{"formula": "CuHg2AlS4", "sg": "I-4", "xc": "PET-MAD-S 1.6 (machine-learned potential)", "C44 [GPa]": 32.19, "VRH Poisson's ratio": 0.356, "longitudinal wave velocity of the polycrystalline aggregate [km s⁻¹]": 4.036, "aggregate shear-wave velocity VS [km s⁻¹]": 1.910, "Debye temperature ΘD from the average sound velocity [K]": 228.8}
{"formula": "Hf2CrSi2", "sg": "P4/mbm", "xc": "SevenNet-0 (machine-learned potential)", "remark": "doubtful: the cell is unstable against strain in DFT", "C44 [GPa]": 77.10, "VRH Poisson's ratio": 0.342, "longitudinal wave velocity of the polycrystalline aggregate [km s⁻¹]": 4.908, "aggregate shear-wave velocity VS [km s⁻¹]": 2.404, "Debye temperature ΘD from the average sound velocity [K]": 318.2}
{"formula": "cubic V4AgTe8", "sg": "F-43m, #216", "xc": "DFT-PBEsol", "C44 [GPa]": 17.37, "highest spin magnetic moment among all atomic sites [Bohr magnetons]": 1.580, "VRH Poisson's ratio": 0.355, "longitudinal wave velocity of the polycrystalline aggregate [km s⁻¹]": 3.370, "aggregate shear-wave velocity VS [km s⁻¹]": 1.599, "Debye temperature ΘD from the average sound velocity [K]": 183.6}
{"formula": "Hf3Co2Cu", "sg": "P4/mmm", "xc": "PET-OMat-S (machine-learned potential)", "C44 [GPa]": 45.46, "VRH Poisson's ratio": 0.363, "longitudinal wave velocity of the polycrystalline aggregate [km s⁻¹]": 3.971, "aggregate shear-wave velocity VS [km s⁻¹]": 1.840, "Debye temperature ΘD from the average sound velocity [K]": 244.4}
{"formula": "rhombohedral FrK2Ag3Bi2", "sg": "R-3m, #166", "xc": "PET-MAD-S 1.6 (machine-learned potential)", "C44 [GPa]": 14.38, "highest zone-center phonon frequency of the computed cell [cm⁻¹]": 170.4, "VRH Poisson's ratio": 0.261, "longitudinal wave velocity of the polycrystalline aggregate [km s⁻¹]": 2.284, "aggregate shear-wave velocity VS [km s⁻¹]": 1.299, "Debye temperature ΘD from the average sound velocity [K]": 131.3}
{"formula": "tetragonal RbAlO2", "sg": "I-42d, #122", "xc": "SevenNet-l3i5 (machine-learned potential)", "C44 [GPa]": 21.74, "VRH Poisson's ratio": 0.323, "longitudinal wave velocity of the polycrystalline aggregate [km s⁻¹]": 5.367, "aggregate shear-wave velocity VS [km s⁻¹]": 2.744, "Debye temperature ΘD from the average sound velocity [K]": 363.4}
{"formula": "tetragonal ordered Hf1.5Zr0.5Rh", "sg": "P4/mmm, #123", "xc": "PET-OMAD-S (machine-learned potential)", "C44 [GPa]": 62.68, "VRH Poisson's ratio": 0.342, "longitudinal wave velocity of the polycrystalline aggregate [km s⁻¹]": 3.980, "aggregate shear-wave velocity VS [km s⁻¹]": 1.949, "Debye temperature ΘD from the average sound velocity [K]": 246.8}
{"formula": "EuHCl", "sg": "P4/nmm", "xc": "DFT-PBEsol", "C44 [GPa]": 32.10, "highest spin magnetic moment among all atomic sites [Bohr magnetons]": 6.709, "VRH Poisson's ratio": 0.244, "longitudinal wave velocity of the polycrystalline aggregate [km s⁻¹]": 3.842, "aggregate shear-wave velocity VS [km s⁻¹]": 2.236, "Debye temperature ΘD from the average sound velocity [K]": 284.8}
{"formula": "LaVNiP2", "sg": "I-4m2", "xc": "PET-OMat-S (machine-learned potential)", "C44 [GPa]": 45.22, "VRH Poisson's ratio": 0.305, "longitudinal wave velocity of the polycrystalline aggregate [km s⁻¹]": 5.131, "aggregate shear-wave velocity VS [km s⁻¹]": 2.717, "Debye temperature ΘD from the average sound velocity [K]": 349.7}
{"formula": "cubic LiScPdGe", "sg": "F-43m, #216", "xc": "WC", "C44 [GPa]": 87.65, "VRH Poisson's ratio": 0.288}
{"formula": "tetragonal LaAgMo2O8", "sg": "I-4, #82", "xc": "PET-OMat-S (machine-learned potential)", "C44 [GPa]": 18.06, "VRH Poisson's ratio": 0.356}
{"formula": "tetragonal TaV3O10", "sg": "P-4m2, #115", "xc": "PET-OMat-S+D3(BJ) (machine-learned potential)", "C44 [GPa]": 24.35, "VRH Poisson's ratio": 0.257}
{"formula": "hexagonal Co5Al", "sg": "P-62m, #189", "xc": "EAM (force field)", "C44 [GPa]": 59.66, "VRH Poisson's ratio": 0.351, "longitudinal wave velocity of the polycrystalline aggregate [km s⁻¹]": 5.529, "aggregate shear-wave velocity VS [km s⁻¹]": 2.650, "Debye temperature ΘD from the average sound velocity [K]": 389.2}
{"formula": "Nb2Cu3Al", "sg": "P63/mmc", "xc": "PET-OMat-S (machine-learned potential)", "C44 [GPa]": 80.80, "VRH Poisson's ratio": 0.299, "longitudinal wave velocity of the polycrystalline aggregate [km s⁻¹]": 5.777, "aggregate shear-wave velocity VS [km s⁻¹]": 3.095, "Debye temperature ΘD from the average sound velocity [K]": 424.7}
{"formula": "rhombohedral Pt2Cu3Al2", "sg": "R3m, #160", "xc": "EAM (force field)", "remark": "doubtful: it relaxed to a cell whose proportions differ from the given one's by over 8%", "C44 [GPa]": 33.71, "VRH Poisson's ratio": 0.362, "longitudinal wave velocity of the polycrystalline aggregate [km s⁻¹]": 4.100, "aggregate shear-wave velocity VS [km s⁻¹]": 1.907, "Debye temperature ΘD from the average sound velocity [K]": 267.0}
{"formula": "tetragonal Fe3CoPt4", "sg": "P4/mmm, #123", "xc": "EAM (force field)", "C44 [GPa]": 90.31, "VRH Poisson's ratio": 0.375, "longitudinal wave velocity of the polycrystalline aggregate [km s⁻¹]": 4.279, "aggregate shear-wave velocity VS [km s⁻¹]": 1.915, "Debye temperature ΘD from the average sound velocity [K]": 274.6}
{"formula": "trigonal Rb2KTa2NbO9", "sg": "P3m1, #156", "xc": "MACE-MPA-0 (machine-learned potential)", "C44 [GPa]": 31.04, "highest zone-center phonon frequency of the computed cell [cm⁻¹]": 848.8, "ΔH_mix relative to Rb2KNb3O9 (P3m1) and Rb2KTa3O9 (P3m1) [meV atom⁻¹]": 1.189, "VRH Poisson's ratio": 0.342, "longitudinal wave velocity of the polycrystalline aggregate [km s⁻¹]": 4.719, "aggregate shear-wave velocity VS [km s⁻¹]": 2.315}
{"formula": "trigonal La2Pd6Al", "sg": "P-3m1, #164", "xc": "PET-OMat-S (machine-learned potential)", "C44 [GPa]": 26.33, "VRH Poisson's ratio": 0.347, "longitudinal wave velocity of the polycrystalline aggregate [km s⁻¹]": 4.071, "aggregate shear-wave velocity VS [km s⁻¹]": 1.972, "Debye temperature ΘD from the average sound velocity [K]": 245.7}
{"formula": "hexagonal BaLaZn4", "sg": "P6/mmm, #191", "xc": "PET-OMAD-S (machine-learned potential)", "C44 [GPa]": 9.23, "VRH Poisson's ratio": 0.321}
{"formula": "rhombohedral Co2Ni2Cu3", "sg": "R3m, #160", "xc": "EAM (force field)", "C44 [GPa]": 55.78, "VRH Poisson's ratio": 0.301}
{"formula": "Y2Pt2Sn", "sg": "P4/mbm", "xc": "PET-OMAD-S (machine-learned potential)", "C44 [GPa]": 48.24, "VRH Poisson's ratio": 0.336, "longitudinal wave velocity of the polycrystalline aggregate [km s⁻¹]": 3.819, "aggregate shear-wave velocity VS [km s⁻¹]": 1.897, "Debye temperature ΘD from the average sound velocity [K]": 228.5}
{"formula": "tetragonal TiNiCu2", "sg": "P4/nmm, #129", "xc": "PET-OMat-S (machine-learned potential)", "C44 [GPa]": 70.44, "VRH Poisson's ratio": 0.348}
{"formula": "tetragonal KAgC2", "sg": "P4/mmm, #123", "xc": "DFT (r2SCAN)", "C44 [GPa]": 2.24, "VRH Poisson's ratio": 0.293}
{"formula": "Ti8Pb3SiN4", "sg": "R-3m", "xc": "MACE-MPA-0 (machine-learned potential)", "C44 [GPa]": 50.81, "highest zone-center phonon frequency of the computed cell [cm⁻¹]": 509.9, "ΔH_mix relative to Ti2PbN (R-3m) and Ti2SiN (R-3m) [meV atom⁻¹]": 32.45, "VRH Poisson's ratio": 0.291, "longitudinal wave velocity of the polycrystalline aggregate [km s⁻¹]": 5.405, "aggregate shear-wave velocity VS [km s⁻¹]": 2.935}
{"formula": "tetragonal La5YAg4", "sg": "P4/mmm, #123", "xc": "SevenNet-0 (machine-learned potential)", "C44 [GPa]": 5.91, "VRH Poisson's ratio": 0.426, "longitudinal wave velocity of the polycrystalline aggregate [km s⁻¹]": 2.808, "aggregate shear-wave velocity VS [km s⁻¹]": 1.010, "Debye temperature ΘD from the average sound velocity [K]": 110.3}
{"formula": "rhombohedral Ti2V3Fe", "sg": "R-3m, #166", "xc": "MACE-MPA-0 (machine-learned potential)", "remark": "doubtful: it relaxed to a cell whose proportions differ from the given one's by over 8%", "C44 [GPa]": 69.98, "VRH Poisson's ratio": 0.335}
{"formula": "Ti4TaRu5", "sg": "P4/mmm", "xc": "MACE-MPA-0 (machine-learned potential)", "C44 [GPa]": 75.48, "VRH Poisson's ratio": 0.338, "longitudinal wave velocity of the polycrystalline aggregate [km s⁻¹]": 5.883, "aggregate shear-wave velocity VS [km s⁻¹]": 2.913, "Debye temperature ΘD from the average sound velocity [K]": 396.4}
{"formula": "Ca2MgAg3", "sg": "P-3m1", "xc": "PET-OMAD-S (machine-learned potential)", "C44 [GPa]": 9.84, "VRH Poisson's ratio": 0.361, "longitudinal wave velocity of the polycrystalline aggregate [km s⁻¹]": 3.442, "aggregate shear-wave velocity VS [km s⁻¹]": 1.604, "Debye temperature ΘD from the average sound velocity [K]": 191.7}
{"formula": "tetragonal TiV5Mn4", "sg": "P4/mmm, #123", "xc": "PET-OMat-S (machine-learned potential)", "C44 [GPa]": 81.94, "VRH Poisson's ratio": 0.296, "longitudinal wave velocity of the polycrystalline aggregate [km s⁻¹]": 6.820, "aggregate shear-wave velocity VS [km s⁻¹]": 3.674, "Debye temperature ΘD from the average sound velocity [K]": 526.3}
{"formula": "hexagonal Na6AsBi", "sg": "P-6m2, #187", "xc": "PET-MAD-S 1.6 (machine-learned potential)", "C44 [GPa]": 6.52, "VRH Poisson's ratio": 0.288, "longitudinal wave velocity of the polycrystalline aggregate [km s⁻¹]": 3.266, "aggregate shear-wave velocity VS [km s⁻¹]": 1.782, "Debye temperature ΘD from the average sound velocity [K]": 195.5}
{"formula": "tetragonal ordered Sn0.25Ge0.25Si0.5C", "sg": "I-4, #82", "xc": "SevenNet-0 (machine-learned potential)", "C44 [GPa]": 148.1, "ΔH_mix relative to SnGe5Si2 (I-4) and SnC5Si2 (I-4) [meV atom⁻¹]": -189.5, "VRH Poisson's ratio": 0.271, "empirical Vickers hardness estimate [GPa]": 15.79, "longitudinal wave velocity of the polycrystalline aggregate [km s⁻¹]": 8.154, "aggregate shear-wave velocity VS [km s⁻¹]": 4.572}
{"formula": "tetragonal MnCoGa", "sg": "I4mm, #107", "xc": "PET-OMat-S (machine-learned potential)", "C44 [GPa]": 83.03, "VRH Poisson's ratio": 0.326}